Computed values

At the MACE-MPA-0 (machine-learned potential) level, rhombohedral Li2 Nb2 O3 Te3 (R3) shows a mean atomic volume of 19.3 Å^3/atom.